Computed values

| compound | symmetry | system | method | remark | result |
|---|---|---|---|---|---|
| cobalt | P63/mmc | step edge parallel to [-12-10] (vicinal tilt toward (0001)) between (10-11) terraces, unreconstructed, terrace ending in a close pair of planes, one layer high, from the vicinal (10-12) surface with terraces 5.5 Å wide, second lowest-energy edge termination in PBEsol, whose least coordinated atom is Co with 7 neighbours | RPBE on rescaled PBEsol geometries | the same calculation in r2SCAN+rVV10 missed its lab check; depends on the convention for the terraces' area, here their perpendicular projection | step formation energy E_step per unit cell along the step 217 meV; step energy per unit length 86.4 meV/Å |
| bare Rh(111) | - | band of the rock of CH3 bonded to N (the 2nd highest in wavenumber of 3 such; one mode per cell) at the reacting site before the step NMe2* + H* → HNMe2 (earlier: HNMe2 dissociates at a bond to H), 1.0 nm² cell | PBEsol | such values missed their lab check in r2SCAN+rVV10 | harmonic vibrational frequency 1062 cm^-1 |
| amorphous ternary oxide containing indium and zinc in a mole ratio of 1 to 2 | - | Zn atom (neighbours O at 1.97, 2.00 and 2.04 Å; H at 1.67 Å; nearest metal Zn at 2.79 Å; 1.67 Å from the defect) at an O vacancy holding one H (charge +1; as H on metal; the missing O was bonded to 4 Zn; nearest metals Zn at 1.9 Å, Zn at 1.9 Å, Zn at 2.4 Å, Zn at 3.1 Å and Zn at 3.2 Å) | HSE06 ΔSCF on r2SCAN geometries | not checked against measurements; a learned potential made the glass; without the cell's charged background, about 0.2 eV higher per unit of positive charge | Zn 2p binding energy relative to the average for zinc in the defect-free film 0.65 eV |
| W diffusion along the coincidence interface of Ru(0001) with two sheets of graphene | - | matched at 13:16 surface cells, rotated by 13.9°, graphene strained by -1% and -1% | RPBE+D4 | the same calculation in r2SCAN missed its lab check; an idealized interface; its electronic state is unsure; its dispersion energy is unsure | substitutional W energy relative to the most stable W site there 0.00 eV; relative energy of the substitutional W–vacancy pair on Ru sites, referenced to the most stable W state there 1.35 eV |
| ZrN(100) + 14.3 Cl/nm² (adsorbed on the bare surface) | - | removal of one surface atom as ZrCl4(g), 0.84 nm² cell | rev-vdW-DF2//r2SCAN+rVV10 | not checked against measurements; a rebuilt layer, which a real surface needn't reach; an upper bound; its electronic state is in doubt; the slab may be too thin; this coverage is unstable against its neighbours, or a lower structure was missed | energy cost of removal at the easiest site found, with any ligands abstracted from the surface 1.54 eV |
| gas-phase dissociation TeH(NHtBu) → Te(NHtBu) + H | - | - | PBE0-D3(BJ)//ωB97X-D3(BJ) | not checked against measurements | bond dissociation energy (BDE) at 0 K 2.45 eV |
| tetragonal PbTiO3 | P4mm | As on O's site, on the 1b site with 1 Ti neighbours at a mean 1.76 Å | DD-RSH-CAM | an unsure finite-size correction; this method missed its lab check | trap level E_t − E_v (7+/5+) 0.92 eV; trap depth E_c − E_t (7+/5+) 2.94 eV |
| adlayer of EtCp on Al-terminated Ni2Al3(10-11) | - | 1.93 nm² cell | r2SCAN+rVV10//rev-vdW-DF2 | not checked against measurements; a forced packing, past saturation | mean energy of formation per adsorbate from CH4(g) and H2(g) at 4.7 per nm² 7.38 eV |